Simulation summary

r2SCAN meta-GGA gives CeRu3Ga2 [P6/mmm] a theoretical density of 9.34 g/cm^3, a formation energy with respect to competing phases of 96 meV atom⁻¹, a cohesive energy of 5.11 eV per atom and a DOS at EF of 1.27 per eV per atom.
Experimentally, NaTl (Fd-3m) has a formation enthalpy of -33.08 kJ/mol (298 K). r2SCAN meta-GGA gives B32 NaTl a formation energy per atom of -0.2 eV per atom.